With r2SCAN, we obtain for hexagonal TlAuY (P6̄2m, hexagonal) a formation energy from the elements of -0.67 eV/atom.

With HSEsol, we obtain for rock-salt SnS (Fm-3m) a formation energy from the elements of -0.38 eV/atom. As measured, SnS (Pnma) has a formation enthalpy of -0.5182 eV/atom (298 K).